{"formula": "YRhPt", "sg": "Imma", "case": "neutral Rh on the Pt site, supercell size: 36 atoms", "xc": "r²SCAN", "mean radial shift ⟨Δr⟩ of the defect's first neighbours (negative if inward) [Å]": -0.021, "maximum host-atom displacement Δr_max [Å]": 0.026}
{"formula": "Cd7HgS6Te2", "sg": "P3m1", "case": "neutral Te vacancy (site 2 of 2), 48-atom cell", "xc": "r²SCAN", "mean radial shift ⟨Δr⟩ of the defect's first neighbours (negative if inward) [Å]": -0.409, "maximum host-atom displacement Δr_max [Å]": 0.724}
{"formula": "In5GaP4Sb2", "sg": "Cm", "case": "neutral In monovacancy (site 1 of 5), supercell size: 36 atoms", "xc": "r²SCAN", "mean radial shift ⟨Δr⟩ of the defect's first neighbours (negative if inward) [Å]": -0.677, "maximum host-atom displacement Δr_max [Å]": 2.417}
{"formula": "Ti3TaRu4", "sg": "P4/mmm", "case": "neutral Ta vacancy, 32-atom cell", "xc": "r²SCAN", "mean radial shift ⟨Δr⟩ of the defect's first neighbours (negative if inward) [Å]": -0.014, "maximum host-atom displacement Δr_max [Å]": 0.107}
{"formula": "Ti4SnBiN2", "sg": "P-6m2", "case": "neutral Bi vacancy, 32-atom cell", "xc": "r²SCAN", "mean radial shift ⟨Δr⟩ of the defect's first neighbours (negative if inward) [Å]": 0.002, "maximum host-atom displacement Δr_max [Å]": 0.022}
{"formula": "InAl5P5Sb", "sg": "Cm", "case": "neutral Sb-on-Al antisite (site 4 of 5), 36-atom cell", "xc": "r²SCAN", "mean radial shift ⟨Δr⟩ of the defect's first neighbours (negative if inward) [Å]": 0.221, "maximum host-atom displacement Δr_max [Å]": 0.371}
{"formula": "Hf6Ta2C5N3", "sg": "Pm", "case": "neutral Hf monovacancy (site 6 of 6), supercell size: 32 atoms", "xc": "r²SCAN", "mean radial shift ⟨Δr⟩ of the defect's first neighbours (negative if inward) [Å]": 0.090, "maximum host-atom displacement Δr_max [Å]": 0.154}
{"formula": "Na2TiTeO6", "sg": "R-3", "case": "neutral Ti on the Te site, supercell size: 40 atoms", "xc": "r²SCAN", "mean radial shift ⟨Δr⟩ of the defect's first neighbours (negative if inward) [Å]": -0.021}
{"formula": "TiMoCN", "sg": "P63mc", "case": "neutral Mo on the Ti site, supercell size: 32 atoms", "xc": "r²SCAN", "mean radial shift ⟨Δr⟩ of the defect's first neighbours (negative if inward) [Å]": -0.029, "maximum host-atom displacement Δr_max [Å]": 0.084}
{"formula": "Ba2CuWO6", "sg": "I4/mmm", "case": "neutral O monovacancy (6-fold site), supercell size: 30 atoms", "xc": "r²SCAN", "mean radial shift ⟨Δr⟩ of the defect's first neighbours (negative if inward) [Å]": 0.042, "maximum host-atom displacement Δr_max [Å]": 0.399}
{"formula": "VPd4Cu3", "sg": "Pmma", "case": "neutral Pd-on-V antisite, 32-atom cell", "xc": "r²SCAN", "mean radial shift ⟨Δr⟩ of the defect's first neighbours (negative if inward) [Å]": 0.031, "maximum host-atom displacement Δr_max [Å]": 0.092}
{"formula": "Hf4SnAsN2", "sg": "P-6m2", "case": "neutral Hf vacancy (site 2 of 2), 32-atom cell", "xc": "r²SCAN", "mean radial shift ⟨Δr⟩ of the defect's first neighbours (negative if inward) [Å]": 0.090, "maximum host-atom displacement Δr_max [Å]": 0.094}
{"formula": "Mg2InN", "sg": "R-3m", "case": "neutral Mg on the In site, supercell size: 28 atoms", "xc": "r²SCAN", "mean radial shift ⟨Δr⟩ of the defect's first neighbours (negative if inward) [Å]": -0.021, "maximum host-atom displacement Δr_max [Å]": 0.105}
{"formula": "Fe2Co2PtNi", "sg": "P3m1", "case": "neutral Pt on the Ni site, supercell size: 36 atoms", "xc": "r²SCAN", "mean radial shift ⟨Δr⟩ of the defect's first neighbours (negative if inward) [Å]": 0.068, "maximum host-atom displacement Δr_max [Å]": 0.156}
{"formula": "SnCo3Ge2", "sg": "P6/mmm", "case": "neutral Ge monovacancy, supercell size: 36 atoms", "xc": "r²SCAN", "mean radial shift ⟨Δr⟩ of the defect's first neighbours (negative if inward) [Å]": 0.033, "maximum host-atom displacement Δr_max [Å]": 0.106}
{"formula": "SrMo2Si2C", "sg": "P4/mmm", "case": "neutral Si monovacancy, supercell size: 24 atoms", "xc": "r²SCAN", "mean radial shift ⟨Δr⟩ of the defect's first neighbours (negative if inward) [Å]": 0.105, "maximum host-atom displacement Δr_max [Å]": 0.134}
{"formula": "Ag3Ni3TeO8", "sg": "C2/m", "case": "neutral Ag monovacancy (site 2 of 2), supercell size: 30 atoms", "xc": "r²SCAN", "mean radial shift ⟨Δr⟩ of the defect's first neighbours (negative if inward) [Å]": -0.023, "maximum host-atom displacement Δr_max [Å]": 0.159}
{"formula": "CaTi4O8", "sg": "R-3m", "case": "neutral O monovacancy (site 1 of 2), supercell size: 26 atoms", "xc": "r²SCAN", "mean radial shift ⟨Δr⟩ of the defect's first neighbours (negative if inward) [Å]": 0.027, "maximum host-atom displacement Δr_max [Å]": 0.099}
{"formula": "Ga5AlAs2Sb4", "sg": "Cm", "case": "neutral Sb-on-As antisite (next to 2 Al and 2 Ga), 36-atom cell", "xc": "r²SCAN", "mean radial shift ⟨Δr⟩ of the defect's first neighbours (negative if inward) [Å]": 0.136, "maximum host-atom displacement Δr_max [Å]": 0.148}
{"formula": "Sr2PtZn3Ga4", "sg": "P-4m2", "case": "neutral Sr vacancy, 30-atom cell", "xc": "r²SCAN", "mean radial shift ⟨Δr⟩ of the defect's first neighbours (negative if inward) [Å]": -0.042, "maximum host-atom displacement Δr_max [Å]": 0.178}
{"formula": "Hf2Nb2VC5", "sg": "R-3m", "case": "neutral C vacancy (next to 6 Hf), 40-atom cell", "xc": "r²SCAN", "mean radial shift ⟨Δr⟩ of the defect's first neighbours (negative if inward) [Å]": 0.055, "maximum host-atom displacement Δr_max [Å]": 0.056}
{"formula": "Ba4Ag2O", "sg": "P21/m", "case": "neutral Ag vacancy (site 1 of 2), 28-atom cell", "xc": "r²SCAN", "mean radial shift ⟨Δr⟩ of the defect's first neighbours (negative if inward) [Å]": 0.014, "maximum host-atom displacement Δr_max [Å]": 0.156}
{"formula": "In7GaTe2Se6", "sg": "P3m1", "case": "neutral In vacancy (site 6 of 7), 48-atom cell", "xc": "r2SCAN+D3(BJ)", "mean radial shift ⟨Δr⟩ of the defect's first neighbours (negative if inward) [Å]": -0.752, "maximum host-atom displacement Δr_max [Å]": 1.366}
{"formula": "MgZnO2", "sg": "Pmm2", "case": "neutral Zn vacancy (site 1 of 3), 32-atom cell", "xc": "r²SCAN", "mean radial shift ⟨Δr⟩ of the defect's first neighbours (negative if inward) [Å]": 0.212, "maximum host-atom displacement Δr_max [Å]": 0.237}
{"formula": "CaNiSi3", "sg": "I4mm", "case": "neutral Si vacancy (5-fold site), 25-atom cell", "xc": "r²SCAN", "mean radial shift ⟨Δr⟩ of the defect's first neighbours (negative if inward) [Å]": 0.108, "maximum host-atom displacement Δr_max [Å]": 0.212}
{"formula": "Ca2Nb3O8", "sg": "C2/m", "case": "neutral Ca monovacancy, supercell size: 26 atoms", "xc": "r²SCAN", "mean radial shift ⟨Δr⟩ of the defect's first neighbours (negative if inward) [Å]": 0.180, "maximum host-atom displacement Δr_max [Å]": 0.528}
{"formula": "Ba3Ru2ZnO9", "sg": "P-3m1", "case": "neutral Ru monovacancy, supercell size: 30 atoms", "xc": "r²SCAN", "mean radial shift ⟨Δr⟩ of the defect's first neighbours (negative if inward) [Å]": 0.194, "maximum host-atom displacement Δr_max [Å]": 0.230}
{"formula": "SnGe5Si2", "sg": "Pmm2", "case": "neutral Sn vacancy, 32-atom cell", "xc": "r²SCAN", "mean radial shift ⟨Δr⟩ of the defect's first neighbours (negative if inward) [Å]": -0.380, "maximum host-atom displacement Δr_max [Å]": 0.627}
{"formula": "Sc3NbPd12", "sg": "P4/mmm", "case": "neutral Pd monovacancy (site 3 of 5), supercell size: 32 atoms", "xc": "r²SCAN", "mean radial shift ⟨Δr⟩ of the defect's first neighbours (negative if inward) [Å]": -0.021, "maximum host-atom displacement Δr_max [Å]": 0.040}
{"formula": "In6Al2N5P3", "sg": "Cm", "case": "neutral In monovacancy (site 6 of 6), supercell size: 32 atoms", "xc": "r²SCAN", "remark": "doubtful: the result may have an error that comes from the set-up or the analysis", "mean radial shift ⟨Δr⟩ of the defect's first neighbours (negative if inward) [Å]": 0.265}
{"formula": "Pt4S2Se5Te", "sg": "P3m1", "case": "neutral S vacancy (site 1 of 2), 36-atom cell", "xc": "r2SCAN+D3(BJ)", "mean radial shift ⟨Δr⟩ of the defect's first neighbours (negative if inward) [Å]": 0.021, "maximum host-atom displacement Δr_max [Å]": 0.132}
{"formula": "BaMgAg", "sg": "I4/mmm", "case": "neutral Ag monovacancy, supercell size: 30 atoms", "xc": "r²SCAN", "mean radial shift ⟨Δr⟩ of the defect's first neighbours (negative if inward) [Å]": 0.031, "maximum host-atom displacement Δr_max [Å]": 0.130}